DFT results

## CHF3 on the fully Si–Cl terminated Si(111) surface, molecular adsorbate, areal density 0.87 nm⁻²
ωB97M-V//r2SCAN+rVV10 results
remark: not checked against measurements
adsorbate binding energy E_b (more negative = stronger binding): -0.17 eV

## amorphous In-Ga oxide (In:Ga = 1:2), O atom (bonded to 1 In and 2 Ga; 3.64 Å from the defect) at an O vacancy (charge +2; the missing O was bonded to 1 In and 2 Ga; nearest metals Ga at 1.7 Å, Ga at 2.0 Å, In at 2.5 Å, Ga at 3.0 Å and Ga at 3.0 Å)
DFT-r2SCAN results
remark: such values missed their lab check; a learned potential made the glass
C_Q (e²qQ/h) of ¹⁷O: 4.63 MHz
EFG asymmetry parameter η: 0.23

## amorphous phase of In-Ga-Zn-O with 3:1:2 cation stoichiometry, O atom (bonded to 4 In; 2.52 Å from the defect) at an O vacancy holding one H (charge -1; as H on metal; the missing O was bonded to 3 In and 1 Ga; nearest metals In at 2.0 Å, Ga at 2.1 Å, In at 2.2 Å, In at 2.2 Å and Zn at 3.3 Å)
HSE06 on r2SCAN geometries results
remark: such values missed their lab check; a learned potential made the glass; it may ionize in a larger cell; metals trap two of the electrons, and in HSE06 such forms are almost never as stable as charge +1
C_Q (e²qQ/h) of ¹⁷O: 4.83 MHz

## CdTe, phosphorus-on-tellurium substitution neighboring a silver-on-cadmium substitution, charge +2, atom: P with 1 Ag at 2.33 Å and 2 Te at 2.58 Å, part of the defect
DFT-r2SCAN results
ground-state Bader charge of P: -0.19 e

## Re at an Ni site in a-Ni60Nb40, averaged over sites
RPBE on r2SCAN geometries results
remark: the same calculation in r2SCAN missed its lab check; a learned potential made the glass; only 2 sites gave a value; sites were chosen for an easy hop of the host's atom
vacancy-hop activation energy relative to Ni self-diffusion (migration barrier difference minus binding energy): -0.06 eV

## GeH4 on an otherwise clean Ti(0001) surface, coverage 0.84 per nm², reacted: split into GeH (on Ti) and 3 × H (on Ti), 3 Ge-H bonds opened
rev-vdW-DF2 results
remark: the program warned about an electronic state
shortest Ge(adsorbate)-Ti(surface) bond length: 2.54 Å

## polar orthorhombic (Pca21) HfO2 with Sc on 12.5% of the cation sites and W on 6.25% of the cation sites, no applied stress, one quasirandom Hf26Sc4W2O64 supercell, single-domain homogeneous reversal by way of the T phase (P4_2/nmc)
DFT-r2SCAN results
remark: the same calculation in r2SCAN+rVV10 missed its lab check; the tetragonal structure is distorted; real films switch at far lower fields
intrinsic switching field from the maximum slope of the energy path, forward: 14.8 MV/cm
intrinsic coercive field from the maximum slope of the switching path, backward: 12.7 MV/cm

## clean TiN(111), Ti-terminated, etch step CHF3(g) → CHF2 (on 3 Ti) + F (on 3 Ti) (CHF3 breaking its C-F bond), in-plane supercell area: 0.93 nm2
transition-state theory on r2SCAN+rVV10 results
remark: not checked against measurements; r2SCAN+rVV10's magnetism here may be an artefact
log10 of the pseudo-first-order rate constant in s⁻¹ per free site, from the gas at 1 Torr and 25 °C: -1.3
log10 of the pseudo-first-order rate constant in s⁻¹ per free site, from the gas at 1 Torr and 250 °C: 0.5
log10 of the pseudo-first-order rate constant in s⁻¹ per free site, from the gas at 1 Torr and 600 °C: 1.7
log10 k (k in s⁻¹) at 25 °C, starting from the adsorbed state: 5.3
log10 k (k in s⁻¹) at 250 °C, starting from the adsorbed state: 8.6
log10 k (k in s⁻¹) at 600 °C, starting from the adsorbed state: 10.3

## reaction MoH2Cp2* + H* → MoHCp2* + H2* on Mo(111)
harmonic transition-state theory on r2SCAN+rVV10//rev-vdW-DF2 results
remark: the same calculation in rev-vdW-DF2 missed its lab check on barriers; an adsorbate's ring lies on the surface, and has nearly left its metal; the barrier may be far too high, as the path may not begin at the reactant's lowest pose
common logarithm of the rate constant of the forward reaction in s⁻¹ per site, at 200 °C and unit coverages: -20.6
common logarithm of the rate constant of the forward reaction in s⁻¹ per site, at 300 °C and unit coverages: -14.8
common logarithm of the rate constant of the forward reaction in s⁻¹ per site, at 400 °C and unit coverages: -10.6

## tetragonal TiTaN2 in I41/amd, neutral nitrogen-site vacancy, with pure nitrogen as the reservoir for the removed atom
r2SCAN+rVV10 on rescaled r2SCAN geometries results
remark: not checked against measurements; the real crystal is probably full of vacancies, unlike this ideal one
E_form: 1.96 eV

## the first transition state in the aqueous cleavage of the Si-Ge bond of Si(GeH3)3-GeH3 (a cluster model of SiGe) by NH2O⁻, 3 further explicit waters, etchant at 1 mol/L, associative path; at this point: Si-O forms
ωB97M-V/SMD//B3LYP-D4 results
Wiberg bond order (WBO) of the silicon–germanium bond to the leaving group: 0.97
IAO charge on the central Si atom: 0.13 e
IAO-derived partial atomic charge on the Ge being displaced: 0.25 e
forming-bond Si–O Wiberg index: 0.12

## β-Si3N4(10-10) with 4.5 NH2 and 4.5 NH per nm², Br atom (no bond to the surface; accepting 3 H bonds from N) of reacted HBr (split into Br (with no bond to the surface) and H (on N)), coverage 0.76 per nm²
r2SCAN ΔSCF on r2SCAN+rVV10 geometries results
remark: its lab check passed, but had no case like this; other products may be lower
Br 3d5/2 binding energy (referenced to the vacuum level of the adsorbate-free surface, calibrated to one measured line): 71.92 eV

## monoclinic ZrO2 in P21/c, germanium-on-zirconium substitution neighboring an aluminum-on-zirconium substitution, charge 0, spin 1/2, about C1 symmetry, nucleus: Ge with 4 O at 1.80 to 1.83 Å, part of the defect, 2.7 Å from the atom with the most spin
DD-PBE0 on HSE06 geometries results
remark: a lower, rearranged state exists; the isotropic part lacks core polarization
⁷³Ge isotropic HF parameter a: 3.56 MHz
anisotropic ⁷³Ge hyperfine coupling constant b (A∥ = a + 2b): 0.15 MHz

## rutile TiO2, platinum-on-titanium substitution, net magnetization 1 μB (q = +1), 0 μB (q = 0)
DFT-r2SCAN results
remark: depends on the cell's size; from an extrapolated curve; such barriers missed their lab check, and real ones can be far lower
E_b (Marcus), electron capture, q = +1: 0.96 eV

## amorphous In-Zn-O with In:Zn = 2:1, O atom (neighbours Zn at 2.05 Å (which has 5 O), In at 2.09 Å (6 O), Zn at 2.10 Å (5 O), In at 2.13 Å (6 O)), defect-free, melt-quenched sample 1, broadened by 1 eV, energy scale aligned to the experimental peak of ZnO
LAK with a full core hole on r2SCAN geometries results
remark: not checked against measurements; a learned potential made the glass
O K-edge absorption cross section at the 1st of 3 peaks: 0.99 Mb
σ_peak (O K-edge, 2nd of 3 peaks): 0.80 Mb
O K-edge absorption cross section at the 3rd of 3 peaks: 0.66 Mb

## clean (001) face of HfO2 in the monoclinic phase, surface Hf atom (bonded to 5 O, and to F of the adsorbate; 0.9 Å below the adsorbate-free surface's top heavy atom) beside intact adsorbed SF6, surface coverage 0.95 nm⁻²
r2SCAN ΔSCF on r2SCAN+rVV10 geometries results
remark: its lab check passed, but had no case like this; the surface is metastable, as it has a lower form; less sure for a transition metal in a compound
Hf 4f7/2 relative binding energy (substrate line set to zero): 0.11 eV
Hf 4f7/2 initial-state shift vs. the substrate line: -0.06 eV
ΔBE_final(Hf 4f7/2) vs. substrate peak: 0.17 eV